wurtzite ZnO (space group P63mc), Ag on Zn's site next to interstitial Li, charge 0, Cs symmetry, atom: the defect's Li, with 3 O, 5 Zn and 1 Ag as neighbours / r2SCAN / highest local vibrational mode (LVM) frequency with only this atom allowed to move: 672 cm-1 / Einstein-oscillator wavenumber ν̃_E for one atom vibrating along its second-stiffest axis in an otherwise rigid lattice: 477 cm-1 / single-atom vibrational frequency in the softest direction with all other atoms frozen: 349 cm-1
α-cristobalite SiO2(101) with 4.9 single Si-OH groups per nm², etch step (*CH2)2(*O)SiF + H(g) → (*CH2)(*O)SiHF + *CH2• (H• breaking the Si-C back bond, from the Si side; CH2 in place of two of the site's O neighbours), cell area 1.63 nm² / HSE06-D3(BJ)//r2SCAN+rVV10 (remark: this method missed its lab check on barriers; semilocal DFT tends to lower or remove radicals' barriers) / E(TS) − E(adsorbed state): 0.79 eV / maximum energy climb along the reaction path, from any state to a later one: 0.79 eV